low-density amorphous structure of InGaZnO4 at 5.24 grams per cubic centimetre, hydroxyl's O at interstitial H (charge +1) / LAK with a full core hole on r²SCAN geometries (remark: such values missed their lab check; a learned potential made the glass; some sites aren't minima in HSE06; some sites include a lasting rearrangement of the glass) / onset energy of oxygen K-shell absorption (0.25 Mb crossing, 1 eV spectral broadening, calibrated with the measured ZnO peak, average of the 6 atoms with bonds to 2 In and 1 Zn): 533.32 eV / onset energy of oxygen K-shell absorption (0.25 Mb crossing, 1 eV spectral broadening, calibrated with the measured ZnO peak, average of the 5 atoms with bonds to 1 In and 1 Ga): 533.35 eV / mean O K-edge absorption onset over the 3 sites bonded to 1 In, 1 Ga and 1 Zn (cross-section threshold 0.25 Mb, 1 eV broadening, calibrated to the measured ZnO peak): 533.76 eV / arithmetic mean of the oxygen K-edge onsets of the 3 sites whose bonding environment is 3 Zn (defined at 0.25 Mb, 1 eV spectral broadening, energy axis calibrated with the measured ZnO peak): 533.38 eV / center of gravity of the O K-edge absorption from 528 to 548 eV (mean of 36 sites, 1 eV broadening, energy scale calibrated to the measured ZnO peak): 539.25 eV
Ta4N5 [No. 87], substitutional manganese impurity at the tantalum site / optB86b-vdW on r²SCAN geometries (remark: not checked against measurements) / heat of solution of manganese (references: bulk Mn and bulk Ta): 2.31 eV
4H-SiC, defect pair of a substitutional magnesium impurity at the silicon site and a silicon-on-carbon antisite defect, polytype 4H, total charge Q = +3, local symmetry Cs / DFT-r2SCAN / interatomic distance d_Si–C from the defect Si, averaged over 3 adjacent C atoms: 1.844 Å / total spin moment m_spin: 1 Bohr magnetons
IrSi [Pnma] / DFT-r2SCAN / bulk modulus K: 242 GPa
non-crystalline In-Zn oxide of metal composition In:Zn = 1:5, O atom (bonded to 1 In and 3 Zn at 1.96 to 2.16 Å), defect-free, melt-quenched sample 5 / LAK on r²SCAN geometries (remark: such values missed their lab check; a learned potential made the glass) / electric quadrupole coupling constant C_Q of the O-17 nucleus: 2.07 MHz
reaction Ir(MeCp)(chd)* → Ir(MeCp)* + chd* on Ir(111) precovered with 5.6 CO per nm², 1.61 nm² cell, chd: 1,3-cyclohexadiene / optB88-vdW//rev-vdW-DF2 (remark: the same calculation in rev-vdW-DF2 missed its lab check on clean surfaces' barriers; any barrier to entering the layer is left out; DFT didn't follow the whole path) / transition-state energy relative to the gas-phase reactant: -0.44 eV
clean monoclinic HfO2(-111) surface, surface O atom (bonded to 2 Hf, and to Mo of the adsorbate; 0.1 Å above the adsorbate-free surface's top heavy atom) beside intact adsorbed MoOCl4, surface concentration Γ = 0.76 nm⁻² / HSE06 ΔSCF on r²SCAN+rVV10 geometries (remark: its lab check passed, but had no case like this) / O 1s BE (vs. E_vac of the adsorbate-free surface, one-point calibration to experiment): 536.26 eV / ΔE_B(O 1s) relative to the substrate line: 0.78 eV
Al3Ta [No. 139], D022 structure, uniaxial tension along [100] at a constant hydrostatic pressure of 4 GPa, all other stress components relaxed, stress and strain measured from the hydrostatic state / DFT-r2SCAN / lateral strain ε_lat normal to the plane containing the load axis and [010] at 1% longitudinal tensile strain: -0.1 % / lateral strain ε_lat normal to the plane containing the load axis and [010] at 2.5% longitudinal tensile strain: -0.3 % / lateral strain ε_lat normal to the plane containing the load axis and [010] at 5% longitudinal tensile strain: -0.5 % / lateral strain ε_lat normal to the plane containing the load axis and [010] at 7.5% longitudinal tensile strain: -0.6 % / lateral strain ε_lat normal to the plane containing the load axis and [010] at 10% longitudinal tensile strain: -0.6 % / lateral strain ε_lat normal to the plane containing the load axis and [010] at 12.5% longitudinal tensile strain: -0.4 %
the reaction AlHI* → AlH* + I* on Al-terminated Ni2Al3(10-11) / harmonic transition-state theory on optB88-vdW//rev-vdW-DF2 (remark: the same calculation in rev-vdW-DF2 missed its lab check on barriers; the saddle has no imaginary mode on a rigid slab) / log10(k_1/s⁻¹), forward step, T = 200 °C: 10.3 / log10(k_1/s⁻¹), forward step, T = 300 °C: 10.6 / log10(k_1/s⁻¹), forward step, T = 400 °C: 10.9 / log₁₀(k_−1/s⁻¹), reverse step, per site with θ = 1 for each reacting adsorbate, T = 300 °C: 6.1
Ag at the Ir(111)/3C-SiC(111) coincidence interface with Si-terminated SiC, 1 solute per 0.77 nm², 4:3 surface unit cell match, twist angle 30°, SiC strain 1.9% and 1.9% / RPBE (remark: the same calculation in r2SCAN missed its lab check; an idealized interface, with no sites tried inside the SiC; the conductor would break within itself first; includes a transfer of charge that parted faces wouldn't have) / ΔW_sep per solute atom (Rice-Wang), solute on the SiC fracture surface, negative for embrittlement: -1.02 eV
gaseous Ti(SiMe3)Cl3, name: trichloro(trimethylsilyl)titanium / G0W0@ωB97X-D3(BJ)//ωB97X-D3(BJ) (remark: not checked against measurements) / IE of occupied level 1, numbered from the top with degenerate levels merged: 8.9 eV / IE of occupied level 2, numbered from the top with degenerate levels merged: 11.3 eV / IE of occupied level 3, numbered from the top with degenerate levels merged: 11.6 eV / IE of occupied level 4, numbered from the top with degenerate levels merged: 12.1 eV / IE of occupied level 5, numbered from the top with degenerate levels merged: 12.3 eV / IE of occupied level 6, numbered from the top with degenerate levels merged: 12.9 eV
Pt2Si [I4/mmm], free-standing 1.22 nm thick (112) film, 6 atomic layers, 300 K, current along [1-10] / DFT-r2SCAN (remark: not checked against measurements) / width-normalised ballistic conductance for a chemical potential shift of -0.2 eV: 7.02 G₀/nm / width-normalised ballistic conductance for a chemical potential shift of -0.1 eV: 7.07 G₀/nm / width-normalised ballistic conductance for a chemical potential shift of +0.1 eV: 6.06 G₀/nm / width-normalised ballistic conductance for a chemical potential shift of +0.2 eV: 6.56 G₀/nm
reaction RhCp(CO)2* → RhCp(CO)* + CO* on Rh(211) precovered with 1.7 (Cp) per nm², A = 1.78 nm² / r²SCAN+rVV10//rev-vdW-DF2 (remark: the same calculation in rev-vdW-DF2 missed its lab check on clean surfaces' barriers; the layer rearranges into a higher form than its reference, and a lower one may exist; an adsorbate's ring lies on the surface, and has nearly left its metal; the search may have missed a lower arrangement of the layer; the slab's lower magnetic state isn't used) / energy barrier for the surface reaction from the adsorbed initial state: 0.23 eV
monoclinic ZrO2 [P21/c], Cl on O's site next to interstitial O, charge -2, spin 1/2, on the O site with 3 Zr at a mean 2.09 Å, about C1 symmetry, nucleus: Zr with 7 O at 2.06 to 2.28 Å, 3.15 Å from the atom with the most spin / r²SCAN on HSE06 geometries (remark: not checked against measurements) / e²qQ/h (⁹¹Zr): -11.6 MHz
reaction SiN(C(CH3)(NCH(CH3)2))(CH(CH3)2)* → iPr-amd* + Si* on Ni/Si-terminated NiSi(010) (axes b < a < c), iPr-amd: N,N'-diisopropylacetamidinate / harmonic transition-state theory on optB88-vdW//rev-vdW-DF2 (remark: the same calculation in rev-vdW-DF2 missed its lab check on barriers; the surface itself rearranges) / log10(k_1/s⁻¹), forward step, T = 200 °C: 6.1 / log10(k_1/s⁻¹), forward step, T = 300 °C: 7.2 / log10(k_1/s⁻¹), forward step, T = 400 °C: 7.9 / log₁₀(k_−1/s⁻¹), reverse step, per site with θ = 1 for each reacting adsorbate, T = 300 °C: 4.5
hydroxylated α-cristobalite SiO2(101) (single silanols, 4.9 OH/nm²), band of the bend of CH bonded to two C and Ru (mixed with the C-C stretch of CH bonded to two C and Ru; the 4th highest in wavenumber of 5 such; 2 modes per cell) at the reacting site before the step O-Ru(C5H5)* + H2O + H2O → O-Ru(OH)* + CpH + H2O (earlier: RuCp2 binds at O-H and loses Cp as CpH), simulation cell of 1.6 nm² / DFT-PBEsol (remark: not checked against measurements; rough, from few k-points) / I_IR per cell (in-plane, x + y): 41 km/mol
wurtzite ZnO [P63mc], As on O's site, net spin 1 μB at charge +2 and 2 μB at charge +1, in a metastable form at charge +2 / HISS (remark: one charge is never the lowest (negative U); a lower electronic state was found) / ΔQ (+2/+1): 2.99 amu^½ Å / largest atomic displacement between the +2 and +1 charge states: 0.20 Å
the reaction TiCl* → Ti* + Cl* on Al-terminated Al3Ti(110) precovered with 5.7 Al(CH3) per nm², 1.4 nm² cell / harmonic transition-state theory on r²SCAN+rVV10//rev-vdW-DF2 (remark: the same calculation in rev-vdW-DF2 missed its lab check on clean surfaces' barriers; the layer has a lower arrangement that the search missed; the search may have missed a lower arrangement of the layer; no saddle, and the path may rise further) / log10(k_1/s⁻¹), forward step, T = 200 °C: 1.5 / log10(k_1/s⁻¹), forward step, T = 300 °C: 3.4 / log10(k_1/s⁻¹), forward step, T = 400 °C: 4.8
M-phase (P21/c) HfO2 (001) film with 6 layers of metal ions and vacuum on both sides, unpassivated slab, 2×1 in-plane supercell, 2 Sc in place of Hf and 1 missing O per 53 Å², dopants in the second cation plane / r²SCAN+rVV10 (remark: not checked against measurements) / solution energy of Sc taking up bixbyite Sc2O3 and giving off monoclinic HfO2: 0.687 eV per Sc / doping-induced change in the vacuum level difference (dopant-side surface minus opposite surface): -0.42 eV
rhombohedral LaAlO3 [R-3c], Fe migration by the interstitial mechanism, path: the lowest for long-range travel along one line, charge +3 / DFT-HSE06 (remark: rough, as the host's stress is far from linear; a rival form or path lies close; not checked against measurements) / pressure derivative of the migration barrier, dE_m/dP: 5.7 Å3
rock-salt PbSe, substitutional bromine impurity at the selenium site / r²SCAN+rVV10 / Bader charge of the Br atom in charge state +1: -0.66 e
HfSiO4 [No. 141], defect pair of a silicon-on-hafnium antisite defect and a silicon-on-hafnium antisite defect, charge 0, atom: O with 2 Si at 1.64 to 1.69 Å, 1.7 Å from the defect / HSE06 ΔSCF on r²SCAN geometries (remark: such values missed their lab check) / O 1s core-electron binding energy shift (ΔCEBE) relative to the pristine lattice: 0.11 eV
the aqueous oxidation of the Si-H bond of Si(SiH3)(OH)2-H (a cluster model of silicon) by H2O2 with NH3, 3 further explicit waters, etchant at 1 mol/L, its parts already together, multistep oxidation / DLPNO-CCSD(T)/CBS//B3LYP-D4 plus ωB97M-V/SMD solvation (remark: this method missed its lab check; the change with temperature is unreliable) / lg(k/s⁻¹) per bond from Eyring theory at 80 °C and c(preassociated etchant) = 1 mol/L: 1.5
the reaction 3/2 Mo2N(s) + MoCl5(g) → 5/2 MoCl2(s) + 3/2 MoN(s) / RPBE//rev-vdW-DF2 (remark: this method missed its lab check, putting depositions too far uphill) / ZPE-uncorrected reaction energy (electronic energies only): -1.75 eV / reaction free energy at 200 °C with each gas at 1 bar: -0.42 eV / reaction free energy at 300 °C with each gas at 1 bar: -0.17 eV / reaction free energy at 400 °C with each gas at 1 bar: 0.09 eV
rearranged form of amorphous Al2O3 with F, recoil ejection of AlF from the surface, kick along the outward normal to the group AlF as a whole, which has 3 Al-O bonds to the surface and whose Al lies 1.40 Å below the highest atom, 1.11 nm² cell at 0 K, one trajectory after a recoil of 18.28 eV / r²SCAN molecular dynamics (remark: a learned potential made the glass) / perpendicular kinetic energy E_⊥ of AlF at 62.06 fs: 2.98 eV / perpendicular kinetic energy E_⊥ of AlF at 76.72 fs: 2.47 eV
parallel bilayer of CdI2-type ZnBr2 on ZrSe2 sliding from AbC AbC to AbC BcA stacking, site order bottom to top, uppercase = anion, coherently strained layers / rev-vdW-DF2 (remark: not checked against measurements) / lattice parameter: 3.759 Å / change in the electrostatic potential jump, upper minus lower vacuum: -52.9 mV / 2D switchable OOP polarization (half the absolute change in dipole moment per area): 0.234 pC/m
initial complex of SnH3Cl with AlH3 on the gas-phase ligand-exchange pathway to SnH4 + AlH2Cl, total electron spin 0 / ωB97X-D3(BJ) / ΔS(298 K, 1 bar) relative to separated reactants: -120.0 J/(mol K) / q_Hirshfeld (first reactant fragment): 0.24 e
the gas-phase protolysis RuF5 + HN(CH3)2 → Ru(N(CH3)2)F4 + HF / ωB97M-V//ωB97X-D3(BJ) (remark: this method missed its lab check on transition metals' reaction enthalpies) / enthalpy change of the reaction at 298 K: -154.0 kJ/mol / Gibbs free energy of reaction at 100 °C and 1 bar: -141.8 kJ/mol / Gibbs free energy of reaction at 200 °C and 1 bar: -138.0 kJ/mol / Gibbs free energy of reaction at 300 °C and 1 bar: -134.4 kJ/mol / Gibbs free energy of reaction at 400 °C and 1 bar: -130.9 kJ/mol
gaseous tBuI, name: tert-butyl iodide / binary-encounter-Bethe (BEB) theory on Hartree-Fock orbitals with an ωB97M-V threshold (remark: this method missed its lab check) / maximum total ionisation cross section by electron impact: 16.1 Å²
amorphous HfO2 film with TaN(001) top and bottom electrodes and 4.8 × 10¹⁴ cm⁻² of extra oxygen, N atom (bonded to 5 Ta at 2.10 to 2.23 Å; 3.1 Å from the defect's centre; in the electrode's outer plane) at Si on Hf's site (3.0 Å into the amorphous HfO2 from the electrode's outer plane) in a stack / LAK ΔSCF on r²SCAN geometries (remark: atoms' shifts narrowly missed their lab check; one small model of the interface; the stack has a lower, rebuilt form; includes a wider rearrangement of the stack) / N 1s core-level shift (CLS) referenced to the same atom in the defect-free cell: 0.08 eV
CoSi [No. 198], B20 structure, tension along [100], transverse stresses relaxed / DFT-r2SCAN / effective elastic modulus of the slowest sound wave at tensile strain ε = 20%: 19.9 GPa
cyclo[C(CH3)(SiCl)CHCHCHCH]* on ZrSi2(021), Si termination, indexed with c < a < b / rev-vdW-DF2 / minimum Si-Si bond length between adsorbate and surface: 2.40 Å / nearest surface Zr distance from adsorbate Si: 2.69 Å / nearest surface Si distance from adsorbate C: 2.02 Å / nearest surface Zr distance from adsorbate C: 2.62 Å / nearest surface Zr distance from adsorbate H: 2.34 Å / maximum C–C bond distance in the adsorbate: 1.53 Å